Computed values

formula	system	theory	remark	initial-state ΔBE(O 1s) vs. the O mean in the defect-free film [eV]	initial-state O 1s core-level binding energy shift relative to the same atom in the defect-free structure [eV]
In₂O₃ with an amorphous structure	O atom (bonded to 3 In; 3.51 Å from the defect) at an O vacancy (charge 0; the missing O was bonded to 4 In; nearest metals In at 1.7 Å, In at 2.2 Å, In at 2.3 Å, In at 2.6 Å and In at 3.8 Å)	r2SCAN meta-GGA	not checked against measurements; a learned potential made the glass; it may ionize in a larger cell; includes a lasting rearrangement of the glass; with the core hole its sign may differ	-0.14	-0.04
a-InGaZnO (In:Ga:Zn = 2:1:1)	O atom (bonded to 3 In and 1 Ga; 2.92 Å from the defect) at two interstitial H from a split H2 (charge 0; as one H on metal and a hydroxyl; the metals nearest to either H are In at 1.7 Å, Zn at 2.5 Å, Ga at 2.6 Å, In at 2.6 Å and Ga at 3.0 Å)	r2SCAN meta-GGA	not checked against measurements; a learned potential made the glass; the structure isn't a minimum in HSE06; with the core hole its sign may differ	0.00	-0.22